Simulation summary

According to PBEsol+SOC, orthorhombic RhW (No. 51) (remark: doubtful: differences from other cells or methods may come from unequal k-meshes, smearings or other settings) has a minimum optical phonon frequency ω_min at the Γ point (imaginary modes negative) of 92.59 cm⁻¹. At the BEEF-vdW level, cubic Mg3BeTe4 (No. 215) shows a formation energy from the elements of -0.71 eV atom⁻¹. At the EAM (force field) level, orthorhombic Ag2PdTi (No. 59) shows a VRH shear modulus G of 34.52 GPa, an isotropic Young's modulus in the Voigt–Reuss–Hill (VRH) scheme of 95.07 GPa, a Poisson's ratio (Voigt–Reuss–Hill average) of 0.377, a longitudinal sound velocity vl (polycrystalline) of 4.371 km/s, an aggregate shear-wave velocity VS of 1.943 km/s and an elastic Debye temperature θD of 254.9 K. At the PBEsol level, monoclinic Hg2Ge2Bi3As (No. 5) (remark: without LO-TO splitting) shows a top zone-centre optical mode of 221 cm⁻¹.